Simulation summary

Within HSE06 with spin-orbit coupling, Ba10CuB5N12 (space group No. 123) is found to have a narrowing of HSE06's band gap by spin-orbit coupling of 0.02 eV.